Simulation summary

When RbSrSb (P4/nmm) is calculated with hybrid DFT (HSE06), the calculated smallest direct gap is 1.848 eV.
We ran DFT-PBEsol on GaSiO3 (P-31m) (+1.5% shear strain between [0001] and [11-20]) and found that its E_strain is 0.331 meV per atom and its shearing stress is 0.615 GPa.
When unstrained GaS (P63/mmc) is measured, the smallest direct gap is 2.83 eV (single crystal, 298 K, E0 reflection peak at zone centre, possibly excitonic, same for both polarizations). We ran PBE0-1/3 on β-gallium(II) sulfide (P6_3/mmc) (+3.38% shear strain between [1-100] and [11-20]) and found that its calculated smallest direct gap is 4.068 eV.
When ScRhS (F-43m) is calculated with SCAN+rVV10, the formation energy is -1.2 eV/atom.